| formula | symmetry | method | result |
|---|---|---|---|
| AuS2V | No. 160 | r2SCAN | magnetization M 0.00 μB per atom |
| CsMo2O13P3 | No. 4 | r2SCAN+U | density 3.47 g/cc; E_hull (compound itself excluded from the hull) -4 meV/atom |